First-principles data

Formula & System & Theory & Energy of mixing from SnGeSe2 and SnGeTe2 as such sheets [meV/atom] \\
\hline
Sn$_{2}$Ge$_{2}$Te$_{3}$Se & 2D form & PET-MAD-S 1.6 (machine-learned potential) & 7.837 \\